Simulation summary

Compound & Symmetry & System & Theory & Total spin magnetic moment of the cell [μ_B] & Largest local magnetic moment (spin contribution) [μ_B] \\
\hline
rhombohedral Al$_{2}$GaInO$_{6}$ & R3, rhombohedral & Vac$_\text{Ga}^{×}$, periodic cell with 40 atoms & DFT (PBE) & 2.998 & 0.394 \\